According to PET-OMat-S (machine-learned potential), Lu2ZrRh (P4/mmm) (remark: without LO-TO splitting) has a highest optical phonon frequency at Γ of 133 cm^-1.
At the MGGAC level, In3BP4 (Pmm2) (remark: doubtful) shows a conduction-band effective mass of 0.32 m₀.
According to r2SCAN, Ba2CdB2O6 (C2/m) (+2% uniaxial strain along [010]) (remark: without LO-TO splitting) has a highest optical phonon frequency at Γ of 1225 cm^-1.
According to r2SCAN, SrIn2P2 (P63/mmc) has a lowest q = 0 optical phonon frequency ν_opt (minus sign if imaginary) of 37.32 cm^-1, an average lattice thermal conductivity at room temperature of 7.532 W/m·K, a κ_ph ∥ c at room temperature of 5.593 W/m·K and an isotropic average of the lattice thermal conductivity tensor at room temperature in the absence of isotopic disorder of 7.560 W/m·K.
At the SevenNet-0 (machine-learned potential) level, Cr2Ni3AuPd2 (Fmmm) shows a K_0 of 170 GPa.
According to r2SCAN+D4, MgZn4 (I4/m) has a calculated band gap of 0.0 eV.
At the PBEsol level, Au4Al2Sn3BiSb2 (I-42m) (on the lattice of Au4In2Sn3BiSb2) (remark: without LO-TO splitting) shows a highest optical phonon frequency at Γ of 188 cm^-1.
According to HSE06, CdAl2GeSbAs3 (Cm) has a conduction-band effective mass of 0.10 m₀.